Q: What does hybrid DFT (HSE06) give for the (10-10) facet of delafossite RhPdO2 (film 3.5 angstroms in thickness) (remark: doubtful: it includes the strain energy of another functional's geometry)?
A: The surface formation energy is 1.69 J/m^2.

Task: estimate the DFT (PBEsol) result for the (010) facet of Sc2SiSe (space group Cmcm) (film 10.4 angstroms in thickness).
Answer: surface formation energy 0.37 J/m^2

Task: estimate the DFT (r2SCAN) result for the (0001) surface of AmCl3 (space group P63/m) (8.2 Å film) (remark: doubtful: it includes the strain energy of another functional's geometry).
Answer: surface formation energy 0.23 J/m^2

Task: estimate the EAM (force field) result for the (110) facet of Co3Pt2Al (space group P4/mmm) (film 7.6 angstroms in thickness).
Answer: surface formation energy 2.16 J/m^2

Task: estimate the PET-OMAD-S (machine-learned potential) result for the (110) facet of ordered Hf0.5Ti1.5Ga (space group Pmc21) (film 9.5 angstroms in thickness).
Answer: surface formation energy 2.09 J/m^2

Q: What does r²SCAN+SOC give for the (110) surface of Ta5Mo (space group P4/mmm) (4.6 Å film) (remark: doubtful: it includes the strain energy of another functional's geometry)?
A: The surface formation energy is 2.70 J/m^2.

Task: estimate the DFT (PBEsol) result for the (010) facet of Ag2PdO2 (space group Immm) (film 4.5 angstroms in thickness).
Answer: surface formation energy 0.89 J/m^2

Q: What does DFT (r2SCAN) give for the (100) surface of Cd4ZnTe5 (space group I-4) (20.2 Å film)?
A: The surface formation energy is 0.52 J/m^2.